DFT results

[DD-PBE0 on HSE06 geometries] Si, Mo interstitial defect (Moᵢ), charge +1, spin 1/2, about C3v symmetry, nucleus: Si with 4 Si at 2.34 to 2.46 Å and 1 Mo at 2.44 Å, 2.44 Å from the atom with the most spin, mean of 3 alike (remark: sensitive to the k-mesh; the isotropic part lacks core polarization): ²⁹Si a_iso = 5.01 MHz, ²⁹Si anisotropic hyperfine parameter b (with A∥ = a + 2b) = -1.89 MHz
[r²SCAN on HSE06 geometries] low quartz (SiO₂), Ag interstitial defect (Agᵢ), charge +2, spin 1/2, about C2 symmetry, nucleus: Si with 4 O at 1.59 to 1.66 Å, 3.36 Å from the atom with the most spin, mean of 2 alike (remark: the isotropic part lacks core polarization): ²⁹Si a_iso = 2.95 MHz, ²⁹Si anisotropic hyperfine parameter b (with A∥ = a + 2b) = -0.25 MHz